First-principles data

* In8PbSn2 (No. 139): r2SCAN net magnetization 0.00 Bohr magnetons per atom
* Li3Ni7TiO11 (Cm), (10-3) surface: r2SCAN surface energy 0.97 J m⁻²
* L12 FePt3 (Pm-3m): r2SCAN bulk modulus B_0 250 GPa
* Na2Ca2N (No. 164), spin-orbit: if heavy: r2SCAN minimum eigenvalue of the electron-phonon resistivity tensor ρ_e-ph at 300 K 4.36 μΩ cm, ratio of the largest to the smallest principal resistivity 36.75, phonon contribution to the resistivity at 77 K from Ziman's formula with the r2SCAN functional and any spin-orbit coupling (SOC) correction 1.04 μΩ cm, relative increase in electron-phonon resistivity with temperature at 300 K in r²SCAN (spin-orbit correction included, if any) 0.369 % per K, electron Drude lifetime τ_D at T = 300 K from r2SCAN, with spin–orbit correction if any 44.9 fs, Drude plasma frequency from r2SCAN, SOC-corrected where applicable 4.11 eV
* VB2O4 (No. 60): r2SCAN+U largest atomic magnetic moment 2.27 μB, J_s 0.00 T, energy by which FM order is favored over the best competing order -7 meV per magnetic atom
* delafossite copper indium oxide: HSE06 theoretical E_g (direct) 2.65 eV, mass per unit volume 6.37 g/cm³, signed distance to the hull of all other phases (positive above) -9 meV/atom
* WO3 (Pm-3m): r2SCAN+U net magnetization 0.00 Bohr magnetons per atom
* Ca3GeCl3 (No. 221): r2SCAN+rVV10 ΔH_f -1.95 eV atom⁻¹
* CoScTe (No. 216), (331) face, without spin polarization: PBEsol (remark: may be polar) surface energy 1.48 J m⁻²
* SmNiBC (No. 129): r2SCAN r2SCAN resistivity of a square wire of width 8 nm at 300 K 46.7 μΩ cm
* NaMgBi (No. 129), temperature: 300: derived from AMSET without the carriers' screening of phonons (r2SCAN's bands fitted to HSE06's, with spin-orbit coupling), and from the phonons' Boltzmann equation (r2SCAN+rVV10) peak p-type ZT at 900 K with the lattice thermal conductivity scaled from 300 K 0.83
* γ′-gallium selenide, temperature: 900, bands: hse06, carriers: holes, doping: 19: strained cells' stresses (r2SCAN+rVV10) longitudinal elastic modulus (AMSET input) 58 GPa